Simulation summary

| Crystal | Case | Functional | Remark | Shortest Si-Ir distance from the solute [Å] | Shortest Si-Al distance from the solute [Å] | Bader charge of the Si solute [e] | Voronoi volume of the Si solute [Å³] |
|---|---|---|---|---|---|---|---|
| Si substituting for Ir at the coincidence interface of IrAl(110) with O-terminated α-quartz SiO2(0001) | most stable site, one solute atom per 1.27 nm², matched at 10:6 surface cells, rotated by 0°, SiO2 strained by 1.4% and -0.6% | DFT-r2SCAN | an idealized interface, with no sites tried inside the SiO2; the partner has distorted; the host has moments that may be an artifact | 2.50 | 2.94 | 0.84 | 16.9 |